Calculated properties

At the r²SCAN, with a whole hole level, NF3·3HF (space group R-3) (element: N, hole: whole) shows a N K-edge E_0 (first inflection, FCH) of 405.6 eV, an energy of the first absorption maximum at the nitrogen K edge in the full-core-hole (FCH) approximation of 405.9 eV, an absorption cross-section at the first N K-edge peak with a full core hole of 27.408 Mb and an energy of the strongest N K-edge peak (full core hole) of 405.9 eV.
At the r²SCAN, with a whole hole level, (CF4)(NOF3) (space group R3m) (element: N, hole: whole) shows a N K-edge E_0 (first inflection, FCH) of 407.2 eV, an energy of the first absorption maximum at the nitrogen K edge in the full-core-hole (FCH) approximation of 407.6 eV, an absorption cross-section at the first N K-edge peak with a full core hole of 18.866 Mb and an energy of the strongest N K-edge peak (full core hole) of 407.6 eV.